Simulation summary

At the r2SCAN + Boltzmann transport with a constant mean free path level, hexagonal BaPtSb (space group P-6m2) (r2SCAN structure) (remark: this method missed its lab check; without dispersion, so weakly bound layers or chains may lie too far apart; so anisotropic that a polycrystal's value can lie far from the mean) shows an apparent charge-carrier density from the modulus of the mean Hall constant at 295 K of 0.923 ×10²² cm⁻³ and a μ_Hall/ℓ (T = 295 K, MFP ℓ in nm) of 3.71 cm² V⁻¹ s⁻¹.